r²SCAN+SOC gives the ScZrAl (110) surface (space group I4mm) (t_film = 11.1 Å) (remark: doubtful: it includes the strain energy of another functional's geometry) a surface energy of 1.56 J/m².

DFT-PBEsol predicts that the GdPdSb (10-10) surface (space group P6_3mc) (t_film = 11.8 Å) has a surface energy of 1.36 J/m².

DFT-r2SCAN predicts that the (101) surface of Sr2SbBr (space group I41/amd) (11.6 Å film) has a surface energy of 0.41 J/m².

rev-vdW-DF2 gives the SrHgPb (11-20) surface (space group P6_3mc) (t_film = 5.0 Å) (remark: doubtful: it includes the strain energy of another functional's geometry) a surface energy of 0.69 J/m².

DFT-HSE06 predicts that the AuCu2NiSn2 (100) surface (space group C2/m) (t_film = 13.0 Å) (remark: doubtful: it includes the strain energy of another functional's geometry) has a surface energy of 0.91 J/m².

r²SCAN+rVV10 gives the SnCoGe (110) surface (space group F-43m) (t_film = 18.7 Å) a surface energy of 1.27 J/m².

DFT-r2SCAN predicts that the Mn3Ga2Al2 (100) surface (space group C2/m) (t_film = 12.1 Å) has a surface energy of 1.53 J/m².

DFT-r2SCAN gives the Pt7Ag4 (001) surface (space group C2/m) (t_film = 6.7 Å) a surface energy of 1.62 J/m².

optB88-vdW predicts that the BaScZn2 (110) surface (space group P4/mmm) (t_film = 7.5 Å) (remark: doubtful: it includes the strain energy of another functional's geometry) has a surface energy of 0.97 J/m².

PET-OMAD-S (machine-learned potential) gives the (10-10) surface of CaAuAl (space group P-62m) (6.2 Å film) a surface energy of 0.88 J/m².

DFT-HSE06 predicts that the α-LiAlSi2O6 (001) surface (t_film = 4.9 Å) has a surface energy of 1.48 J/m².

TM predicts that the YScAuAg (110) surface (space group P4mm) (t_film = 9.7 Å) (remark: doubtful: it includes the strain energy of another functional's geometry) has a surface energy of 1.30 J/m².

BEEF-vdW gives the Pd3Au3Ga2 (10-10) surface (space group P-62m) (t_film = 18.3 Å) (remark: doubtful: it includes the strain energy of another functional's geometry) a surface energy of 1.00 J/m².

DFT-HSE06 gives the (010) surface of Ag2SiTe3 (space group Cmc21) (3.8 Å film) a surface energy of 0.17 J/m².

DFT-r2SCAN gives the Ni3Sn2 (10-11) surface (space group R-3m) (t_film = 4.4 Å) a surface energy of 1.21 J/m².

HISS+SOC gives the AgCdAlTe3 (010) surface (space group Cm) (t_film = 8.9 Å) (remark: doubtful: it includes the strain energy of another functional's geometry) a surface energy of 0.26 J/m².

r²SCAN+D3(BJ)+SOC predicts that the ordered Hg0.5Zn0.5S (100) surface (space group Pmn2_1) (t_film = 9.8 Å) (remark: doubtful: it includes the strain energy of another functional's geometry) has a surface energy of 0.49 J/m².

r²SCAN+SOC predicts that the (100) surface of MgLaCu2Al (space group I-4m2) (8.3 Å film) has a surface energy of 1.14 J/m².

DFT-PBEsol gives the (010) surface of MgZr3Pt2PdIn2 (space group Amm2) (6.5 Å film) a surface energy of 1.84 J/m².

SevenNet-0 (machine-learned potential) gives the (101) surface of Ta3WMo2 (space group P4/mmm) (9.1 Å film) a surface energy of 3.13 J/m².

DFT-HSE06 gives the (11-20) surface of MgCd3STe3 (space group R3m) (4.5 Å film) a surface energy of 0.21 J/m².

PET-OMat-S (machine-learned potential) gives the Cu3SbTe4 (100) surface (space group I-42m) (t_film = 12.1 Å) a surface energy of 0.41 J/m².

WC predicts that the TiPd4Al3 (11-20) surface (space group R-3m) (t_film = 6.5 Å) (remark: doubtful: it includes the strain energy of another functional's geometry) has a surface energy of 1.59 J/m².

DFT-r2SCAN gives the (11-20) surface of Mg2HgZn2Se5 (space group R3m) (8.3 Å film) a surface energy of 0.37 J/m².